Simulation summary

Calculations on a (001) slab of copper manganese selenide (Cu₄MnSe₄) (I4̄2m, #121) (11.1 Å film) with BLYP yield a density of states within about 0.2 eV of the Fermi energy of 0.443 states/eV per atom, a spin polarization near E_F of 88.70 % and a maximum local spin moment of 3.499 Bohr magnetons. With GGA-PBEsol, we obtain for a (101̄0) slab of gadolinium silver silicide (GdAgSi) (P6̄2m, #189) (18.1 Å film) a work function of 2.88 eV. Calculations on Ge4SeTe3 (P2/c) with PET-OMat-S (machine-learned potential) (remark: without LO-TO splitting) yield a highest Γ-point phonon frequency of 182 cm^-1. Calculations on V_Ba⁰ in BaNi₃Zn₂ intermetallic (P6/mmm, #191) (36-atom cell, from the pure elements) with DFT-LDA (remark: doubtful: it includes the strain energy of another functional's geometry) yield a defect formation enthalpy ΔH_f of 2.85 eV. With DFT-LDA, we obtain for a (101̄0) slab of Mg₂Tl intermetallic (P6̄2m, #189) (21.1 Å film) (remark: doubtful: it includes the strain energy of another functional's geometry) a surface energy of 0.67 J m-2. Calculations on V_Ag⁰ in CaLa₂Ag₆ intermetallic (P6/mmm, #191) (27-atom cell, from the pure elements) with r2SCAN+SOC yield a defect formation enthalpy ΔH_f of 0.89 eV. Calculations on Mn substituting for Sc in Sc2PtPd (P4/mmm) (1 in 16) with r2SCAN+rVV10 yield a density of states within about 0.4 eV of the Fermi energy of 0.574 states/eV per atom, a spin polarization near E_F of -1.22 %, a cell spin magnetic moment of 4.765 Bohr magnetons and a maximum local spin moment of 4.385 Bohr magnetons. Calculations on C_N (next to 5 Sc and 1 Y) in yttrium scandium nitride (YScN₂) (C2/m, #12) (1 in 16) with GGA-PBEsol yield a calculated E_gap (HOMO-LUMO) of 0.000 eV. With GGA-PBEsol, we obtain for V_Zr⁰ (site 1 of 2) in zirconium niobium tungsten carbide (Zr₂Nb₂WC₅) (Cm, #8) (30-atom cell) a density of states within about 0.4 eV of the Fermi energy of 0.293 states/eV per atom. Calculations on the (110) surface of MgPd5Ag4 (P4/mmm) (4.5 Å film) with HSE yield a calculated electronic band gap of 0.00 eV. Calculations on Pt_Al⁰ (site 4 of 4) in TiWPt₂Al₄ intermetallic (Pmm2, #25) (32-atom cell) with DFT-LDA yield a density of states within about 0.4 eV of the Fermi energy of 0.650 states/eV per atom. Calculations on a 2D sheet of ordered In₀.₈₇₅Ga₀.₁₂₅Se₀.₆₂₅S₀.₃₇₅ (Pm, #6) (2 layers) with r2SCAN+D3(BJ) yield a cleavage energy of 0.26 J m-2.